First-principles data

ScAu2Al2 (space group P4/nmm) / r²SCAN / reflectance (450 nm) 51 % / reflectance (550 nm) 50 % / reflectance (633 nm) 50 % / reflectance (650 nm) 50 %
PdRhTi4 (space group Cmmm, no. 65) / r²SCAN / reflectance (450 nm) 56 % / reflectance (550 nm) 62 % / reflectance (633 nm) 62 % / reflectance (650 nm) 61 %
PdRu4Y5 (space group P4/mmm, no. 123) / r²SCAN / reflectance (450 nm) 40 % / reflectance (550 nm) 43 % / reflectance (633 nm) 54 % / reflectance (650 nm) 55 %
GaCuY2 (space group P4/mmm, no. 123) / r²SCAN / reflectance (450 nm) 47 % / reflectance (550 nm) 48 % / reflectance (633 nm) 49 % / reflectance (650 nm) 50 %
Cu3LaLi4F12 (space group Im-3, no. 204) / r2SCAN+U / reflectance (450 nm) 6 % / reflectance (550 nm) 6 % / reflectance (633 nm) 6 % / reflectance (650 nm) 6 %
Zr3Ir2PtAl3 (space group P-62m) / r²SCAN / reflectance (450 nm) 51 % / reflectance (550 nm) 57 % / reflectance (633 nm) 57 % / reflectance (650 nm) 56 %
AgPd12Y3 (space group P4/mmm, no. 123) / r²SCAN / reflectance (450 nm) 54 % / reflectance (550 nm) 47 % / reflectance (633 nm) 44 % / reflectance (650 nm) 43 %
La3Zn4Sn4 (space group Immm) / r²SCAN / reflectance (450 nm) 52 % / reflectance (550 nm) 51 % / reflectance (633 nm) 50 % / reflectance (650 nm) 50 %
In9Mg3Ba (space group C2/m, no. 12) / r²SCAN / reflectance (450 nm) 81 % / reflectance (550 nm) 79 % / reflectance (633 nm) 77 % / reflectance (650 nm) 77 %
InCuRhMg (space group F-43m, no. 216) / r²SCAN / reflectance (450 nm) 35 % / reflectance (550 nm) 47 % / reflectance (633 nm) 55 % / reflectance (650 nm) 57 %
Ru4CaSi2 (space group Cmmm, no. 65) / r²SCAN / reflectance (450 nm) 66 % / reflectance (550 nm) 62 % / reflectance (633 nm) 61 % / reflectance (650 nm) 61 %
As2Te (space group P-3m1, no. 164) / r2SCAN+rVV10 / reflectance (450 nm) 77 % / reflectance (550 nm) 71 % / reflectance (633 nm) 70 % / reflectance (650 nm) 70 %
Tl8RhLa2 (space group P4/mmm, no. 123) / r²SCAN / reflectance (450 nm) 56 % / reflectance (550 nm) 64 % / reflectance (633 nm) 69 % / reflectance (650 nm) 70 %
Ca3Cu2Al9 (space group Immm) / r²SCAN / reflectance (450 nm) 61 % / reflectance (550 nm) 58 % / reflectance (633 nm) 61 % / reflectance (650 nm) 61 %
AlCuPt2 (space group P4/mmm, no. 123) / r²SCAN / reflectance (450 nm) 55 % / reflectance (550 nm) 58 % / reflectance (633 nm) 62 % / reflectance (650 nm) 63 %
MnNi6Ir (space group P4/mmm) / r²SCAN / reflectance (450 nm) 63 % / reflectance (550 nm) 64 % / reflectance (633 nm) 66 % / reflectance (650 nm) 66 %